OsCl2F3 in P-1
functional: r2SCAN+rVV10
average partial charge on osmium by Bader partitioning: 2.27 e
average partial charge on chlorine by Bader partitioning: -0.27 e
average partial charge on fluorine by Bader partitioning: -0.58 e

Tl2BeGeS4 in I-4
functional: DFT-r2SCAN
average partial charge on thallium by Bader partitioning: 0.64 e
average partial charge on beryllium by Bader partitioning: 1.68 e
average partial charge on germanium by Bader partitioning: 1.39 e
average partial charge on sulfur by Bader partitioning: -1.09 e